{"compound": "clean Si(001)-2×1", "system": "reaction Si2Cl6(g) → Si2Cl5* + Cl* (dissociative adsorption; the two halves go to the two atoms of one dimer) at whichever two nearby dimer atoms give the lowest path (bare Si and bare Si), 2.36 nm² cell", "method": "HSE06-D3(BJ)//r2SCAN+rVV10", "remark": "not checked against measurements", "energy of adsorption before reaction, with negative values for bound states [eV]": -0.95, "reaction energy ΔE, separated reactants → product [eV]": -2.91, "ΔE_rxn from the separated reactants to the product, at the most favourable site found [eV]": -3.09}
{"compound": "amorphous InGaZnO4 with a surface OH density of 6.9 nm⁻²", "system": "reaction OH* + N2H4 → NHNH2* + H2O (surface group's replacement), 1.16 nm² supercell", "method": "r2SCAN+rVV10", "remark": "not checked against measurements; one patch of a glass that a learned potential made", "energy change on reactant adsorption (adsorbed minus separated) [eV]": -1.45, "net energy change from isolated reactants to isolated products [eV]": -0.21, "energy change on going from infinitely separated reactants to surface-bound products, before any desorb [eV]": -1.21, "volatile by-product desorption energy [eV]": 1.00}
{"compound": "α-cristobalite SiO2(101) with 4.9 Si-H per nm²", "system": "etch step (*O)3SiH + HF(g) → (*O)2SiHF + *OH (HF breaking the Si-O back bond), 1.63 nm² surface cell", "method": "rev-vdW-DF2//r2SCAN+rVV10", "remark": "not checked against measurements", "energy change on adsorption of the intact reactant (negative if bound) [eV]": -0.29, "ΔE (separated reactants → product) [eV]": 0.15, "reaction energy ΔE at the best site identified (product minus isolated reactants) [eV]": -0.34}
{"compound": "4H-SiC(0001):H surface", "system": "reaction NH2(g) + H* → NH3(g) (abstraction by a radical) at a surface Si atom, 0.98 nm² supercell", "method": "rev-vdW-DF2//r2SCAN+rVV10", "remark": "not checked against measurements", "energy change on reactant adsorption (adsorbed minus separated) [eV]": -0.15, "net energy change from isolated reactants to isolated products [eV]": -1.02, "energy change on going from infinitely separated reactants to surface-bound products, before any desorb [eV]": -1.16, "volatile by-product desorption energy [eV]": 0.14}
{"compound": "Ge(100) 2×1 with both atoms of every dimer bearing one H", "system": "etch step (*Ge)2(*GeH)GeH + H2O(g) → (*Ge)(*GeH)GeH(OH) + *GeH (H2O breaking the Ge-Ge back bond), 1.28 nm² surface cell", "method": "RPBE//r2SCAN+rVV10", "remark": "not checked against measurements", "energy of adsorption before the reaction step (negative if bound) [eV]": 0.09, "ΔE_rxn (separated reactants → product) [eV]": 1.08}
{"compound": "β-phase Si3N4 (0001) surface functionalized with NH2 at 6.0 groups/nm² and NH at 6.0 groups/nm²", "system": "etch step (*N)2(*NH)GeF + HF(g) → (*N)2GeF2···*NH2 (HF adding across the Ge-N back bond (to *NH); Ge in place of the reacting Si atom), 1.50 nm² surface cell", "method": "r2SCAN+rVV10", "remark": "not checked against measurements", "energy change on adsorption of the intact reactant (negative if bound) [eV]": -0.78, "ΔE (separated reactants → product) [eV]": -0.23}
{"compound": "fluorinated ZnO(10-10) in the wurtzite structure, 11.9×10¹⁴ F/cm²", "system": "ligand transfer F* + GaCl3 → Cl* + GaFCl2, which hands Cl to a top Zn atom (originally bonded to 4 F and 1 O), 1.34 nm² surface cell", "method": "ωB97M-V//r2SCAN+rVV10", "remark": "not checked against measurements; the surface is metastable, as it has a lower form", "energy of adsorption before the reaction step (negative if bound) [eV]": -1.24, "reaction energy with the surface in its lowest-energy configuration found, separated reactants to separated products [eV]": -0.21}
{"compound": "adsorbate-free Si(001)-(2×1)", "system": "reaction SiH4(g) → SiH3* + H* (dissociative adsorption; SiH3 goes to the Sn atom and H to the Si atom) at the two atoms of one dimer (bare Si and bare Sn), 2.36 nm² surface cell", "method": "r2SCAN+rVV10", "remark": "not checked against measurements", "energy of adsorption before reaction, with negative values for bound states [eV]": -0.47, "reaction energy ΔE, separated reactants → product [eV]": -1.64}